Simulation summary

We ran optB88-vdW//rev-vdW-DF2 on the reaction Ir(MeCp)(cod)* → Ir(cyclo[C(CH2)CHCHCHCH])(cod)* + H* on Ir(111) precovered with 3.7 NH per nm² (1.61 nm² cell, cod: 1,5-cyclooctadiene) (remark: the same calculation in rev-vdW-DF2 missed its lab check on clean surfaces' barriers; the layer has a lower arrangement that the search missed; the search may have missed a lower arrangement of the layer; it binds differently on the clean surface) and found that its E_TS(covered) − E_TS(clean), both relative to the gas phase is 0.69 eV.
When a zirconium substitutional on aluminum paired with a gallium substitutional on aluminum (Zr_Al–Ga_Al) in wurtzite AlN [P63mc, no. 186] (charge 0, spin 1/2, about Cs symmetry, nucleus: Al with 4 N at 1.85 to 1.90 Å, 3.21 Å from the atom with the most spin, mean of 2 alike) is calculated with PBEsol on HSE06 geometries (remark: the isotropic part lacks core polarization), the ²⁷Al isotropic hyperfine coupling constant is 19.4 MHz and the ²⁷Al anisotropic hyperfine constant b (A∥ = a + 2b) is 1.34 MHz.
We ran rev-vdW-DF2 on r2SCAN+rVV10 geometries on the reaction Si-O + NH3 → Si-NH2 + H-O of one molecule with one Si-O bond in amorphous-phase CaMgSi2O6 (3 typical bonds, averaged) (remark: barely checked against measurements; a learned potential made the glass; probably about 0.2 eV too low, to judge by coupled cluster on molecules; the search is unsure in glasses with a metal; includes the molecule's move from another atom, where it may react more easily) and found that its activation barrier ΔE‡ referenced to the molecule's most stable precursor state at the bond is 0.93 eV.
We ran HISS on Ag on Ti's site in tetragonal SrTiO3 [I4/mcm] (net spin 1 μB at charge 0 and 2 μB at charge -1) (remark: one charge is never the lowest (negative U); depends on the cell's size; may include a distortion of the host itself) and found that its total mass-weighted distortion ΔQ (0/-1) is 1.95 amu^½ Å and its ΔR_max between charge states 0 and -1 is 0.14 angstrom.